V3C (Cmcm), (010) surface by r2SCAN meta-GGA -> work function 4.3 eV
LiNb₂O₅ (No. 63), (021) face by r2SCAN meta-GGA -> work function 2.2 eV
VFe₃Si₂ (No. 164), (112̄0) face by r2SCAN meta-GGA -> work function 4.6 eV
Ti6C5 (C2/m), (10-1) surface by r2SCAN meta-GGA -> work function 3.9 eV
ZrNb2C2 (C2/c), (11-1) surface by DFT (PBEsol) -> work function 3.2 eV
Mg3Ru2 (P4132), (110) surface by r2SCAN meta-GGA -> work function 3.5 eV
Mn₂Ga₃ (No. 164), (011̄2) face by r2SCAN meta-GGA -> work function 4.4 eV
B2 ScIr (No. 221), (211) face by r2SCAN meta-GGA -> work function 3.5 eV
Mn₂Pd₇Sn₃ (No. 139), (100) face by r2SCAN meta-GGA -> work function 4.6 eV
ZnTi₆N₄ (No. 63), (130) face by r2SCAN meta-GGA -> work function 3.5 eV